Calculated properties

Q: What does r2SCAN shifted to the HSE06 gap give for NbAsO4 (P21)?
A: The onset of direct absorption at 1 per μm is 4.14 eV, the theoretical onset above band gap is 0.13 eV, the onset of direct absorption at 10 per μm is 4.28 eV, the direct absorption at 589 nm is 0.00 per μm and the efficiency of an ideal solar cell 0.5 μm thick by direct absorption is 0.0 %.

Q: What does HSE06 give for HfLi2Cl6 (P-31c)?
A: The theoretical band gap is 5.43 eV.

Q: What does r²SCAN give for Y3Cu2Si4 (C2/m)?
A: The field gradient Vzz (Cu) is 3.34 ×10²¹ V/m², the field gradient's asymmetry (Cu) is 0.37, the quadrupole coupling size (Cu) is 17.7 MHz and the highest NQR line (Cu) is 9.08 MHz.

Q: What does r²SCAN give for HgLi2P4O12 (P21/c)?
A: The hole mass (along b) is 11 m_e, the hole mass (at 20° from [101]) is 14 m_e and the hole mass (at 20° from [10−1]) is 18 m_e.

Q: What does HSE06 give for YSc3Se4 (Cmmm)?
A: The theoretical band gap is 0.00 eV.

Q: What does r²SCAN give for AuPdNi2Sc4 (R-3m)?
A: The mean Bader basin volume (Sc) is 10.9 Å³, the mean Bader basin volume (Ni) is 20.7 Å³, the mean Bader basin volume (Pd) is 25.0 Å³ and the mean Bader basin volume (Au) is 27.8 Å³.

Task: estimate the r2SCAN+rVV10 result for ordered Rb1.5Na0.5AgSb (Pm).
Answer: nearest neighbours (Ag–Sb) 2.69 Å, nearest neighbours (Na–Sb) 3.44 Å, nearest neighbours (Rb–Sb) 3.53 Å, nearest neighbours (Rb–Na) 3.60 Å and nearest neighbours (Rb–Rb) 3.68 Å

Q: What does r²SCAN give for Al3RuSc4 (P4/mmm)?
A: The colour CIELAB (L*) is 80, the colour CIELAB (a*) is 1, the colour CIELAB (b*) is 4 and the colour CIELAB (C*) is 4.